Computed values

SnAu2SbBi2 in Cm (at 2 GPa) was studied in PBEsol (remark: doubtful: the k-mesh, or the interpolation on it, may be too coarse), where its density of states within about 0.2 eV of the Fermi level equals 0.356 states/eV per atom. LaCoGe in P4/nmm (using the LaCoSi cell parameters) was studied in PBEsol+SOC, where its density of states within about 0.2 eV of the Fermi level equals 0.604 states/eV per atom, its largest spin moment on one atom equals 0.262 μB and its largest orbital moment on one atom, in size equals 0.010 μB. NbPd2 in Immm was studied in LDA, where its density of states within about 0.2 eV of the Fermi level equals 0.592 states/eV per atom and its mean Fermi velocity equals 5.719 10⁵ m/s. Within HSE06, RuCo6Ag3 in P3m1 (+3.6% uniaxial strain along [1-100], other dimensions held) is found to have a density of states within about 0.2 eV of the Fermi level of 0.325 states/eV per atom, a spin polarisation near the Fermi level of -25.48 % and a largest spin moment on one atom of 2.404 μB. Nb2MoPt in P4/mmm was studied in OFR2, where its density of states within about 0.2 eV of the Fermi level equals 0.903 states/eV per atom and its mean Fermi velocity equals 3.925 10⁵ m/s. Ir3Ni3Cu in Cm was studied in HSE12s, where its density of states within about 0.2 eV of the Fermi level equals 0.751 states/eV per atom. FeIr2Co in Pmmn was studied in vdW-DF-cx, where its density of states within about 0.2 eV of the Fermi level equals 1.294 states/eV per atom, its spin polarisation near the Fermi level equals 26.65 % and its largest spin moment on one atom equals 1.919 μB. Within LDA, Y3As2 in R-3m is found to have a density of states within about 0.2 eV of the Fermi level of 0.790 states/eV per atom, a shear modulus (Hill average) of 26.20 GPa, a Young's modulus (Hill average) of 69.06 GPa, an elastic constant C11 of 118.7 GPa, an elastic constant C12 of 34.09 GPa and an elastic constant C13 of 37.53 GPa. CsCl-type CoSi (uniaxially strained by -0.5% along [111]) was studied in OFR2, where its density of states within about 0.2 eV of the Fermi level equals 0.786 states/eV per atom, its mean Fermi velocity equals 2.316 10⁵ m/s, its spin polarisation near the Fermi level equals -67.22 %, its largest spin moment on one atom equals 0.693 μB, its energy relative to the unstrained cell equals 0.261 meV/atom and its uniaxial stress, positive in tension equals -1.225 GPa. Within LDA (VWN), Ta3Pt5 in Cmmm is found to have a density of states within about 0.2 eV of the Fermi level of 0.689 states/eV per atom. Within LDA, Mg2Sc2Co in I4/mmm (at 8 GPa) (remark: doubtful) is found to have a density of states within about 0.2 eV of the Fermi level of 0.669 states/eV per atom. Within MGGAC, ZrIr6Al in P4/mmm is found to have a density of states within about 0.2 eV of the Fermi level of 0.740 states/eV per atom.